LuIr4B4 (P42/n) / a learned potential, quasi-harmonic to first order, on a structure that the potential relaxed and DFT didn't / αL (directional avg., 300 K, ML potential) 7.3 ppm/K / MLIP-predicted mean CLTE, 300 K to 1000 K 8.3 ppm/K / mean Grüneisen constant at 300 K using a machine-learned force field 2.03 / thermal pressure coefficient at 300 K from a machine-learning potential 6.02 MPa/K / axial thermal expansivity along a at T = 300 K using a machine-learned force field 6.5 ppm/K / MLIP-predicted axial thermal expansion coefficient αb at 300 K 6.5 ppm/K